Computed values

* monoclinic hafnium(IV) oxide [P21/c], defect pair of a Si-for-Hf substitution and an Al-for-Hf substitution, charge 0, spin 1/2, about C1 symmetry, nucleus: O with 1 Si at 1.66 Å and 2 Hf at 2.19 to 2.71 Å, 2.13 Å from the atom with the most spin: r²SCAN on HSE06 geometries (remark: a lower, rearranged state exists; in a test radical the isotropic part was over 25% off the all-electron value) ¹⁷O isotropic hyperfine coupling constant -82.7 MHz, ¹⁷O anisotropic HFCC A_aniso (A∥ = A_iso + 2A_aniso) -59.8 MHz
* monoclinic zirconium(IV) oxide [P21/c], defect pair of a La-for-Zr substitution and a C-for-O substitution, charge 0, spin 1/2, on the O site with 4 Zr at a mean 2.21 Å, about C1 symmetry, nucleus: O with 4 Zr at 2.20 to 2.24 Å, 2.72 Å from the atom with the most spin: r²SCAN on HSE06 geometries (remark: in a test radical the isotropic part was over 25% off the all-electron value) ¹⁷O isotropic hyperfine coupling constant -5.35 MHz, ¹⁷O anisotropic HFCC A_aniso (A∥ = A_iso + 2A_aniso) -2.37 MHz
* theta-aluminum(III) oxide, defect pair of a missing O atom and a N-for-O substitution, charge 0, spin 1/2, on the O site with 3 Al at a mean 1.83 Å and the O site with 4 Al at a mean 1.93 Å, about Cs symmetry, nucleus: O with 3 Al at 1.75 to 1.87 Å, 3.41 Å from the atom with the most spin, mean of 2 alike: PBEsol on HSE06 geometries (remark: this charge is never the stable one) ¹⁷O isotropic hyperfine coupling constant -8.26 MHz, ¹⁷O anisotropic HFCC A_aniso (A∥ = A_iso + 2A_aniso) -1.94 MHz, ¹⁷O quadrupole coupling constant 3.75 MHz, net unpaired spin inside the atomic Voronoi polyhedron 0.019 electrons
* ordered Hf0.5Zr0.5O2 [Pc], defect pair of a Sr-for-Hf substitution and a F-for-O substitution, polar orthorhombic phase, Hf and Zr in alternate (001) planes, charge 0, spin 1/2, on the O site with 2 Hf and 1 Zr at a mean 2.11 Å, about C1 symmetry, nucleus: O with 1 Hf at 2.01 Å, 1 Zr at 2.14 Å, 1 O at 2.26 Å and 1 Sr at 2.52 Å, 2.26 Å from the atom with the most spin: r²SCAN on HSE06 geometries (remark: this charge is never the stable one; the defect's images may have set the spin's place; in a test radical the isotropic part was over 25% off the all-electron value) ¹⁷O isotropic hyperfine coupling constant -69.3 MHz, ¹⁷O anisotropic HFCC A_aniso (A∥ = A_iso + 2A_aniso) -69.3 MHz